Relaxed structures from a DFT study of Mg on Ga's site at the Ga core of the Frank partial of vacancy type in GaAs (F-43m)

They can include metastable forms and reference structures, such as a clean host or a free molecule. Learned potentials proposed many of the starting structures, and made any amorphous part.

The defect in the dipole's cell (As308Ga307Mg, charge -1), relaxed in r2SCAN:
616
Lattice="21.3215 -21.2769 -1.8854 20.0624 21.2769 1.9412 0 0 16.0337" pbc="T T T"
As 23.966 -11.872 0.05
Ga 26.285 -11.04 0.028
As 26.292 -8.583 0.032
Ga 28.541 -7.618 0.007
As 33.072 -7.459 0.031
Ga 7.85 -6.645 0.044
As 28.516 -5.21 0.022
Ga 24.011 -4.542 0.041
As 7.913 -4.171 0.033
Ga 30.561 -3.886 0.035
As 35.285 -3.738 0.049
Ga 10.274 -3.618 -0.033
Ga 3.351 -2.95 0.031
As 24.105 -2.109 0.039
Ga 29.549 -1.703 0.039
Ga 26.37 -1.227 0.022
As 3.496 -0.463 0.041
As 37.713 -0.353 0.048
As 19.104 -18.337 0.091
Ga 21.49 -17.575 0.093
As 21.58 -15.112 0.072
Ga 23.937 -14.335 0.059
Ga 16.943 -14.097 0.077
As 17 -11.632 0.07
Ga 19.345 -10.945 0.065
Ga 12.427 -10.403 0.078
As 19.378 -8.495 0.062
As 12.444 -7.947 0.089
Ga 21.7 -7.751 0.052
Ga 14.81 -7.388 0.059
Ga 35.28 -6.267 0.051
As 21.709 -5.306 0.053
As 14.846 -4.956 0.061
Ga 17.191 -4.325 0.066
Ga 37.646 -2.853 0.055
As 17.247 -1.907 0.088
Ga 19.561 -1.17 0.068
Ga 12.701 -0.593 0.093
Ga 14.956 2.119 0.217
As 12.6 1.738 0.87
Ga 9.469 7.566 1.785
As 7.355 6.185 1.938
As 14.087 7.652 1.922
As 9.527 10.023 1.875
As 23.224 10.893 1.922
As 16.28 11.025 1.935
Ga 11.681 11.328 1.911
As 21.035 17.594 1.942
Ga 27.456 -14.289 2.034
As 27.47 -11.788 2.039
Ga 29.684 -10.627 2.014
As 29.763 -8.164 2.031
Ga 25.152 -7.766 2.039
Ga 31.897 -6.789 2.04
As 25.154 -5.315 2.041
Ga 27.415 -4.389 2.026
As 31.894 -4.278 2.04
As 4.521 -3.808 2.032
Ga 6.899 -3.15 2.033
Ga 34.062 -2.938 2.047
As 27.732 -1.959 2.03
Ga 22.997 -1.246 2.048
As 7.178 -0.639 2.022
As 34.07 -0.306 2.041
Ga 4.812 0.322 2.02
Ga 31.878 0.992 2.03
As 22.991 1.18 2.045
Ga 25.299 1.954 2.033
As 4.966 2.824 2.01
As 32.157 3.475 2.022
Ga 7.373 3.609 2.017
Ga 34.54 4.033 2.024
As 25.302 4.358 2.024
As 18.54 4.525 2.044
Ga 27.646 4.929 2.019
Ga 20.827 5.318 2.027
As 34.651 6.52 2.013
As 27.723 7.361 2.006
As 20.85 7.752 2
Ga 30.099 7.865 2.007
Ga 23.177 8.486 1.968
Ga 16.333 8.584 1.964
As 30.125 10.322 2
Ga 25.525 11.585 1.96
Ga 18.588 11.849 1.979
As 25.554 14.045 1.985
As 18.646 14.317 1.955
Ga 20.986 15.138 1.977
As 22.677 -18.401 2.102
Ga 17.935 -17.486 2.093
As 25.114 -15.144 2.067
As 18.061 -15.007 2.08
Ga 20.421 -14.273 2.077
As 20.478 -11.81 2.068
As 13.548 -11.334 2.071
Ga 22.813 -11.042 2.056
Ga 15.897 -10.713 2.074
As 22.841 -8.584 2.053
As 15.921 -8.263 2.074
As 8.954 -7.568 2.054
Ga 18.268 -7.619 2.067
Ga 11.3 -6.964 2.063
As 18.295 -5.182 2.071
As 11.321 -4.479 2.07
Ga 20.609 -4.45 2.06
Ga 13.729 -4.113 2.066
As 20.69 -2.015 2.062
As 13.706 -1.718 2.074
Ga 16.083 -1.074 2.08
Ga 38.952 0.459 2.051
As 16.257 1.317 2.093
Ga 18.524 2.098 2.062
Ga 13.992 5.26 2.126
As 11.567 4.742 2.534
As 12.74 1.494 3.385
As 10.844 6.879 3.661
Ga 12.893 8.275 3.905
As 12.884 10.708 3.923
As 15.153 14.246 3.943
As 17.507 17.597 3.948
As 19.969 20.885 3.948
Ga 26.273 -11.039 4.045
As 26.283 -8.58 4.046
As 12.446 -7.936 4.044
Ga 28.517 -7.585 4.027
As 33.077 -7.472 4.042
As 28.503 -5.187 4.037
Ga 24.015 -4.544 4.048
Ga 30.559 -3.881 4.041
As 35.285 -3.738 4.049
Ga 3.352 -2.954 4.027
Ga 29.547 -1.699 4.019
Ga 26.372 -1.231 4.045
As 3.501 -0.467 4.001
Ga 1.161 0.402 3.997
As 30.537 0.498 4.039
Ga 35.363 0.515 4.036
As 26.402 1.148 4.045
Ga 21.863 2.026 4.049
Ga 15.036 2.106 4.028
As 8.551 2.618 4.047
As 35.617 3.049 4.032
Ga 3.747 3.655 3.996
As 28.736 4.117 4.043
As 21.916 4.457 4.037
Ga 31.122 4.481 4.038
Ga 24.222 5.205 4.042
Ga 17.421 5.336 4.046
As 31.21 6.938 4.017
Ga 33.572 7.483 4.02
As 24.264 7.629 4.001
As 17.422 7.758 3.986
Ga 26.602 8.282 3.988
Ga 19.704 8.601 3.997
As 26.633 10.714 3.987
As 19.674 11.017 3.974
Ga 29.002 11.246 3.999
Ga 15.127 11.766 3.952
Mg 22.081 11.812 3.987
As 22.118 14.351 3.97
Ga 24.454 14.999 3.982
Ga 17.478 15.123 3.956
Ga 19.875 18.406 3.957
As 19.104 -18.337 4.101
Ga 21.492 -17.579 4.107
As 21.578 -15.115 4.085
Ga 23.934 -14.339 4.074
Ga 16.942 -14.103 4.082
As 23.959 -11.874 4.063
As 17.001 -11.638 4.074
Ga 19.345 -10.946 4.072
Ga 12.434 -10.391 4.059
As 19.38 -8.496 4.069
Ga 21.702 -7.752 4.059
Ga 14.809 -7.368 4.084
Ga 7.842 -6.641 4.057
Ga 35.281 -6.269 4.056
As 21.713 -5.308 4.061
As 14.837 -4.931 4.093
Ga 17.187 -4.321 4.076
As 7.897 -4.164 4.06
Ga 37.645 -2.851 4.062
As 24.107 -2.111 4.053
As 17.247 -1.903 4.066
Ga 19.56 -1.162 4.056
Ga 12.704 -0.789 4.135
As 37.712 -0.352 4.054
Ga 8.246 0.117 4.15
As 19.564 1.267 4.091
As 15.161 4.495 4.088
Ga 10.263 -3.643 4.177
Ga 11.026 3.092 4.252
As 10.349 -1.223 4.818
Ga 28.615 1.828 4.799
Ga 9.555 7.324 5.786
As 9.593 9.872 5.832
As 7.343 6.148 5.901
As 13.987 7.52 5.94
Ga 11.681 11.306 5.925
Ga 27.49 -14.31 6.048
As 27.484 -11.804 6.036
Ga 29.713 -10.671 5.957
As 29.775 -8.192 6.004
Ga 31.895 -6.786 6.038
Ga 27.413 -4.38 6.045
As 31.893 -4.271 6.045
As 4.465 -3.853 6.039
As 27.751 -1.953 6.045
As 34.129 -0.336 6.048
Ga 4.663 0.341 6.031
Ga 31.937 0.872 6.039
As 22.946 1.169 6.05
Ga 25.225 1.914 6.038
As 4.949 2.825 6
As 32.154 3.412 6.029
Ga 7.372 3.602 6.019
Ga 34.526 4.023 6.034
As 25.343 4.339 6.027
Ga 27.671 5.063 6.025
Ga 20.81 5.307 6.04
As 34.648 6.511 6.025
As 27.709 7.459 6.011
As 20.863 7.744 5.99
Ga 30.102 7.885 6.016
Ga 16.245 8.515 5.979
Ga 23.188 8.483 6.034
As 30.133 10.337 6.006
As 16.254 10.977 5.976
Ga 25.533 11.564 6.027
Ga 18.567 11.825 5.958
As 25.552 14.031 5.982
As 18.636 14.3 5.962
Ga 20.979 15.128 5.959
As 21.034 17.588 5.978
As 22.69 -18.4 6.116
Ga 17.934 -17.486 6.102
As 25.133 -15.145 6.075
As 18.058 -15.006 6.089
Ga 20.417 -14.272 6.085
As 20.475 -11.809 6.076
As 13.538 -11.314 6.076
Ga 22.809 -11.039 6.066
Ga 15.897 -10.726 6.078
As 22.839 -8.581 6.064
As 15.923 -8.282 6.076
Ga 25.149 -7.761 6.051
As 8.971 -7.575 6.058
Ga 18.266 -7.624 6.074
Ga 11.353 -7.092 6.076
As 25.154 -5.311 6.053
As 18.291 -5.189 6.076
As 11.409 -4.663 6.084
Ga 20.604 -4.456 6.065
Ga 13.743 -4.009 6.101
Ga 6.83 -3.171 6.061
Ga 34.076 -2.953 6.053
As 20.663 -2.023 6.067
As 13.855 -1.566 6.142
Ga 22.975 -1.256 6.055
Ga 16.205 -1.031 6.088
As 6.921 -0.636 6.083
Ga 38.958 0.459 6.061
As 16.058 1.37 6.134
Ga 18.391 2.113 6.08
As 18.51 4.536 6.069
Ga 13.893 5.073 6.075
As 23.229 10.888 6.052
As 12.104 3.428 6.387
As 10.38 -1.187 7.344
Ga 28.616 1.828 7.272
As 10.699 6.859 7.844
Ga 12.826 8.197 7.937
As 12.859 10.658 7.941
Ga 26.284 -11.04 8.044
As 26.291 -8.582 8.049
Ga 28.54 -7.618 8.023
As 33.07 -7.458 8.049
As 28.515 -5.21 8.038
As 7.912 -4.173 8.047
Ga 10.274 -3.619 7.985
Ga 3.351 -2.959 8.045
Ga 29.548 -1.702 8.049
Ga 26.37 -1.226 8.038
Ga 8.328 0.206 7.963
Ga 1.16 0.404 8.038
As 30.535 0.498 8.038
As 26.402 1.152 8.033
As 8.582 2.821 8.046
As 35.617 3.046 8.038
Ga 3.767 3.655 8.006
As 28.737 4.122 8.011
As 21.924 4.451 8.038
Ga 31.125 4.48 8.018
Ga 24.235 5.175 8.025
As 31.212 6.938 8.017
Ga 33.57 7.497 8.023
As 24.281 7.593 8.029
As 17.45 7.782 7.979
Ga 26.613 8.269 8.038
Ga 19.748 8.591 7.983
As 26.667 10.701 8.028
As 19.754 11.036 7.97
Ga 29.026 11.244 8.02
Ga 15.093 11.753 7.964
Ga 22.101 11.769 7.997
As 15.144 14.241 7.953
As 22.107 14.237 7.97
Ga 24.454 14.948 7.979
Ga 17.472 15.122 7.955
As 17.506 17.599 7.957
Ga 19.875 18.42 7.972
As 19.991 20.895 7.962
As 19.105 -18.34 8.107
Ga 21.49 -17.574 8.11
As 21.579 -15.112 8.089
Ga 23.936 -14.335 8.076
Ga 16.945 -14.098 8.093
As 23.965 -11.872 8.066
As 17.002 -11.633 8.085
Ga 19.346 -10.944 8.081
Ga 12.437 -10.403 8.097
As 19.379 -8.495 8.079
As 12.446 -7.948 8.105
Ga 21.701 -7.751 8.069
Ga 14.812 -7.387 8.075
Ga 7.861 -6.646 8.058
Ga 35.278 -6.265 8.068
As 21.71 -5.306 8.069
As 14.847 -4.956 8.078
Ga 24.011 -4.542 8.057
Ga 17.192 -4.325 8.083
Ga 30.56 -3.885 8.05
As 35.282 -3.736 8.067
Ga 37.642 -2.853 8.071
As 24.105 -2.109 8.055
As 17.247 -1.907 8.106
Ga 19.561 -1.169 8.085
Ga 12.701 -0.593 8.111
As 3.494 -0.47 8.059
As 37.711 -0.354 8.066
Ga 35.362 0.514 8.061
As 19.569 1.26 8.054
Ga 21.866 2.02 8.055
As 15.113 4.521 8.117
Ga 17.389 5.354 8.077
Ga 14.957 2.119 8.233
Ga 10.726 4.354 8.161
As 12.601 1.738 8.888
Ga 9.468 7.565 9.804
As 14.093 7.655 9.94
As 9.524 10.023 9.894
Ga 11.676 11.329 9.933
Ga 29.678 -10.626 10.031
As 29.761 -8.163 10.047
Ga 27.415 -4.39 10.042
As 4.501 -3.838 10.049
As 27.733 -1.96 10.046
As 7.169 -0.654 10.04
Ga 4.809 0.317 10.037
Ga 31.878 0.991 10.046
As 4.965 2.82 10.027
As 32.158 3.474 10.037
Ga 7.372 3.607 10.035
Ga 34.542 4.032 10.04
As 25.309 4.345 10.046
Ga 27.651 4.922 10.038
Ga 20.83 5.308 10.041
As 7.354 6.183 9.955
As 34.652 6.519 10.028
As 27.732 7.354 10.024
As 20.848 7.745 10.006
Ga 30.107 7.861 10.026
Ga 23.167 8.476 10.015
Ga 16.34 8.584 9.977
As 30.138 10.317 10.022
As 23.191 10.919 10.017
As 16.307 11.026 9.965
Ga 25.531 11.597 10.007
Ga 18.62 11.86 9.971
As 25.56 14.048 9.992
As 18.639 14.319 9.969
Ga 20.984 15.097 9.972
As 21.043 17.563 9.974
As 22.678 -18.401 10.118
Ga 17.936 -17.487 10.11
As 25.113 -15.144 10.083
As 18.061 -15.008 10.097
Ga 20.421 -14.273 10.094
Ga 27.454 -14.289 10.051
As 20.477 -11.81 10.084
As 27.466 -11.788 10.056
As 13.557 -11.336 10.087
Ga 22.813 -11.042 10.073
Ga 15.904 -10.713 10.09
As 22.841 -8.584 10.07
As 15.923 -8.263 10.091
Ga 25.151 -7.766 10.056
As 8.958 -7.569 10.072
Ga 18.269 -7.618 10.084
Ga 11.306 -6.965 10.081
Ga 31.895 -6.786 10.056
As 25.154 -5.316 10.058
As 18.295 -5.182 10.088
As 11.322 -4.48 10.086
Ga 20.609 -4.451 10.076
As 31.892 -4.276 10.056
Ga 13.73 -4.112 10.083
Ga 6.889 -3.171 10.05
Ga 34.059 -2.936 10.064
As 20.691 -2.015 10.079
As 13.707 -1.717 10.092
Ga 22.997 -1.248 10.064
Ga 16.084 -1.073 10.098
As 34.068 -0.306 10.057
Ga 38.952 0.456 10.068
As 22.992 1.178 10.061
As 16.259 1.318 10.109
Ga 25.303 1.943 10.052
Ga 18.526 2.099 10.079
As 18.54 4.527 10.059
Ga 13.996 5.262 10.143
As 11.57 4.744 10.553
As 12.747 1.499 11.403
As 10.847 6.881 11.678
Ga 12.897 8.277 11.922
As 12.889 10.71 11.94
Ga 28.516 -7.585 12.044
Ga 3.352 -2.962 12.047
Ga 29.547 -1.701 12.035
As 3.499 -0.475 12.017
Ga 1.162 0.403 12.009
Ga 15.043 2.114 12.045
As 35.617 3.048 12.048
Ga 3.747 3.655 12.012
As 31.217 6.933 12.034
Ga 33.578 7.481 12.036
As 24.277 7.615 12.019
As 17.441 7.783 12.003
Ga 26.616 8.271 12.005
Ga 19.742 8.589 12.014
As 26.649 10.705 12.004
As 19.748 11.037 11.992
Ga 29.02 11.247 12.017
Ga 15.134 11.768 11.969
Ga 22.08 11.792 12.001
As 15.151 14.248 11.96
As 22.117 14.252 11.989
Ga 24.472 14.96 12
Ga 17.474 15.124 11.973
As 17.505 17.597 11.965
Ga 19.876 18.396 11.974
As 19.969 20.877 11.965
As 19.104 -18.337 12.118
Ga 21.492 -17.579 12.123
As 21.577 -15.115 12.101
Ga 23.933 -14.339 12.091
Ga 16.944 -14.103 12.099
As 23.957 -11.874 12.08
As 17.003 -11.638 12.093
Ga 26.271 -11.04 12.062
Ga 19.347 -10.946 12.09
Ga 12.444 -10.391 12.074
As 26.282 -8.58 12.063
As 19.38 -8.497 12.086
As 12.449 -7.936 12.062
Ga 21.703 -7.753 12.076
As 33.076 -7.471 12.057
Ga 14.811 -7.367 12.101
Ga 7.854 -6.642 12.077
Ga 35.279 -6.266 12.073
As 21.713 -5.309 12.078
As 28.502 -5.188 12.055
As 14.838 -4.93 12.11
Ga 24.015 -4.546 12.066
Ga 17.188 -4.321 12.093
As 7.897 -4.166 12.081
Ga 30.558 -3.883 12.059
As 35.282 -3.737 12.065
Ga 37.642 -2.852 12.079
As 24.106 -2.113 12.07
As 17.248 -1.903 12.083
Ga 19.561 -1.163 12.073
Ga 26.373 -1.239 12.062
As 37.71 -0.353 12.069
As 30.54 0.495 12.056
Ga 35.362 0.515 12.053
As 26.406 1.138 12.062
As 19.564 1.267 12.108
Ga 21.864 2.021 12.066
As 8.552 2.614 12.062
As 28.742 4.11 12.06
As 15.173 4.506 12.104
As 21.917 4.453 12.054
Ga 31.128 4.476 12.055
Ga 24.227 5.187 12.06
Ga 17.436 5.351 12.062
Ga 10.264 -3.643 12.193
Ga 12.707 -0.786 12.151
Ga 8.243 0.111 12.164
Ga 11.027 3.092 12.268
As 10.35 -1.223 12.831
Ga 28.618 1.821 12.818
Ga 9.554 7.324 13.801
As 9.59 9.872 13.846
As 7.343 6.148 13.916
Ga 11.677 11.307 13.937
Ga 29.713 -10.671 13.973
As 29.775 -8.192 14.02
Ga 4.664 0.342 14.046
As 4.949 2.825 14.015
As 32.156 3.41 14.048
Ga 7.372 3.601 14.033
As 25.351 4.327 14.039
Ga 27.677 5.056 14.04
As 34.65 6.511 14.044
As 13.994 7.524 13.955
As 27.717 7.452 14.028
As 20.86 7.738 14.018
Ga 30.11 7.88 14.03
Ga 16.253 8.517 13.999
Ga 23.176 8.478 14.02
As 30.146 10.333 14.018
As 23.192 10.919 13.99
As 16.282 10.98 13.979
Ga 25.536 11.578 14.013
Ga 18.6 11.838 14.001
As 25.559 14.034 14.01
As 18.63 14.304 13.982
Ga 20.977 15.089 13.998
As 21.041 17.558 13.98
As 22.689 -18.4 14.131
Ga 17.933 -17.485 14.119
As 25.132 -15.145 14.091
As 18.058 -15.005 14.107
Ga 20.417 -14.272 14.103
Ga 27.49 -14.31 14.064
As 20.475 -11.809 14.095
As 27.484 -11.804 14.052
As 13.538 -11.314 14.095
Ga 22.809 -11.039 14.084
Ga 15.897 -10.726 14.096
As 22.839 -8.582 14.081
As 15.923 -8.282 14.093
Ga 25.149 -7.761 14.069
As 8.972 -7.575 14.08
Ga 18.266 -7.624 14.091
Ga 11.354 -7.091 14.094
Ga 31.895 -6.786 14.055
As 25.154 -5.311 14.071
As 18.291 -5.19 14.093
As 11.409 -4.663 14.1
Ga 20.604 -4.457 14.082
Ga 27.414 -4.382 14.064
As 31.893 -4.272 14.063
Ga 13.743 -4.009 14.117
As 4.465 -3.852 14.06
Ga 6.83 -3.17 14.083
Ga 34.076 -2.954 14.072
As 20.662 -2.024 14.084
As 27.751 -1.955 14.063
Ga 22.974 -1.258 14.072
Ga 16.205 -1.03 14.104
As 6.922 -0.636 14.101
As 34.131 -0.337 14.066
Ga 38.957 0.459 14.074
Ga 31.939 0.87 14.058
As 22.946 1.167 14.068
Ga 25.229 1.903 14.053
Ga 18.391 2.114 14.097
Ga 34.527 4.022 14.052
As 18.511 4.539 14.088
Ga 13.899 5.076 14.091
Ga 20.814 5.298 14.06
As 13.856 -1.565 14.158
As 16.059 1.372 14.151
As 12.108 3.432 14.402
Ga 28.617 1.826 15.291
As 10.381 -1.186 15.357
As 10.699 6.859 15.858
As 12.86 10.658 15.946
Ga 8.334 0.213 15.978
Ga 3.766 3.655 16.021
As 28.738 4.12 16.031
Ga 31.125 4.48 16.035
Ga 24.235 5.176 16.023
As 31.212 6.938 16.036
Ga 33.57 7.497 16.041
As 24.28 7.595 16.017
As 17.45 7.783 16.001
Ga 12.826 8.197 15.951
Ga 26.612 8.271 16.046
Ga 19.748 8.591 16.017
As 26.666 10.702 16.016
As 19.754 11.037 16.007
Ga 29.026 11.244 16.017
Ga 15.093 11.753 15.966
Ga 22.1 11.77 16.002
As 15.144 14.242 15.966
As 22.107 14.238 16.007
Ga 24.454 14.949 16.012
Ga 17.472 15.122 15.988
As 17.506 17.599 15.97
Ga 19.875 18.42 15.973
As 19.991 20.896 15.967
Ga 1.159 0.404 16.05
As 30.537 0.497 16.056
Ga 35.364 0.513 16.079
As 26.403 1.151 16.052
As 19.569 1.26 16.07
Ga 21.866 2.02 16.073
As 8.583 2.826 16.06
As 35.617 3.046 16.056
As 15.113 4.522 16.134
As 21.925 4.451 16.059
Ga 17.39 5.354 16.098
Ga 10.727 4.355 16.175
